First-principles data

WMo3Se6Te2 (P-6m2), Sb substituting for Te, 1 in 6 by r²SCAN+D3(BJ) => substitution energy 1.1 eV
BaMg2AuAg (I4mm), (100) surface, 4.5 Å film by HSEsol (remark: doubtful) => density of states within about 0.2 eV of the Fermi level 0.427 states/eV per atom
SrMg2N2 (P4mm) by HSE06@PBE => computed widest gap near the Fermi level 2.184 eV, computed gap between filled and empty levels 2.184 eV
ordered InP0.625Sb0.375 (#1) by HSEsol => computed gap between filled and empty levels 0.000 eV
PtCo2Rh3Al6 (#65) by LDA => density of states within about 0.4 eV of the Fermi level 0.483 states/eV per atom, largest spin moment on one atom 0.000 μB
Mg2SnSiAs4 (#82), (100) facet, 6.0 Å slab by HSE06 => computed smallest direct gap 1.842 eV
In4S3Se3 (Cm), neutral In vacancy (site 4 of 4), 30-atom cell, from the pure elements by PBEsol => formation energy 3.2 eV
ordered Cd0.2Zn0.8Te (#82), (100) facet, 9.7 Å slab by HSE06 => surface energy 0.5 J/m2